Calculations on Ti4Rh4Bi3As (space group P-43m, #215) with revTPSS yield an electron effective mass of 0.78 m_e.

With LDA, we obtain for IrCo4Ni (space group P3m1) a magnetic moment of 1.10 μB/atom.